According to optB88-vdW//r2SCAN+rVV10, the reaction MoOCl4 → MoOCl3* + Cl* at a full inhibitor layer of acetylacetone (enol) (bound by Hacac → C5H7O2* + ½ H2; 3.4 per nm²) on TiN (100), bare (1.78 nm² cell) (remark: not checked against measurements; its electronic state is in doubt) has an energy of the transition state with respect to the separated reactants of -0.83 eV and an inhibitor-induced shift in transition-state energy (inhibited minus uninhibited surface, each at its best site) of 3.93 eV.

According to r2SCAN molecular dynamics, the C recoil in C [No. 227] (bonded to 4 C, 184-atom cell at 0 K, kicked along [-1 -0.52 -0.09], 43° from pointing at a bonded neighbour, on a line that passes 0.8 Å from the C atom 2.4 Å ahead) has a highest kinetic energy reached by any atom except the primary knock-on atom after a recoil of 11.9 eV of 1.4 eV, a highest kinetic energy reached by any atom except the primary knock-on atom after a recoil of 17.2 eV of 2.2 eV, a highest kinetic energy reached by any atom except the primary knock-on atom after a recoil of 20.6 eV of 2.0 eV, a highest kinetic energy reached by any atom except the primary knock-on atom after a recoil of 24.8 eV of 1.8 eV, a highest kinetic energy reached by any atom except the primary knock-on atom after a recoil of 29.7 eV of 3.5 eV and a highest kinetic energy reached by any atom except the primary knock-on atom after a recoil of 35.7 eV of 7.6 eV.

According to GGA-PBEsol, the band of the bend of OH bonded to Si (mixed with the motion of the slab's own bonds; Si-O stretch of OH bonded to Si; 2 modes per cell) at the reacting site before the step O-H* + SiH2I2 → O-SiH2I* + HI on α-cristobalite SiO2(101) surface with 4.9 single silanol groups per nm² (1.6 nm² cell) (remark: such values missed their lab check in r2SCAN+rVV10) has a harmonic vibrational frequency (intensity-weighted average) of 991 cm⁻¹.

According to rev-vdW-DF2, the decomposition of surface-bound Al(CH3O)Cl to surface-bound AlCl and CH3O on aluminum-terminated Al3Ta(110) (remark: this method puts whole depositions too far uphill) has a surface reaction energy ΔE, each adsorbate in its own cell of 0.73 eV.

At the GGA-PBEsol level, the hexagonal 4H polymorph of BiScO3 (stress-free) (remark: not checked against measurements; the 4H hexagonal cell's phonons weren't tested) shows an E − E_perovskite of 342.0 meV per formula unit.

At the r2SCAN+rVV10 level, the reaction [C2H5O]* + HfCl4 → Cl* + [C2H5O]HfCl3 at a full inhibitor layer of ethanol (bound by EtOH → C2H5O* + ½ H2; 6.7 per nm²) on clean W(110) surface (1.48 nm² cell) (remark: not checked against measurements; a higher saddle may lie on the way; a lower path may exist; an unconfirmed saddle) shows an energy of the transition state with respect to the separated reactants of 1.37 eV and an activation energy from the adsorbed state of 1.79 eV.

At the HSE06-D3(BJ)//r2SCAN+rVV10 level, the etch step HCl(g) → Cl (on 1 Ga) + H (on 1 N) (HCl splitting its H-Cl bond, starting over Ga and N) on bare GaN(10-10) (0.99 nm² cell) shows a computed pre-reaction bandgap of the thin slab with surface states of 2.82 eV, a vacuum-aligned HOMO level of the starting slab of -6.32 eV, a slab LUMO energy vs. vacuum before the reaction step of -3.50 eV and a computed E_gap (thin slab, incl. surface states, products adsorbed) of 2.89 eV.

According to HSE06 on r2SCAN geometries, an O atom (bonded to 4 In at 2.14 to 2.32 Å) in a-In2O3 (defect-free, quenched sample 2) (remark: such values missed their lab check; a learned potential made the glass; the sign means little, as η is near 1) has a C_Q(¹⁷O) of 1.69 MHz.